Computed values

GGA-PBEsol run on 4H-silicon carbide, Pt interstitial, 4H structure, charge-neutral (remark: from a small supercell, whose images affect the defect strongly) finished: d(Pt–C) for the 3rd nearest C atom = 2.18 angstrom, spring constant for stretching between platinum and the 3rd closest carbon atom = 8.1 eV/Å², Pt–Si distance to the 2nd nearest Si atom = 2.25 angstrom, Pt–Si stretching force constant for the 2nd nearest Si atom = 13.8 eV/Å², d(Pt–Si) for the 3rd nearest Si atom = 2.29 angstrom, spring constant for stretching between platinum and the 3rd closest silicon atom = 11.6 eV/Å²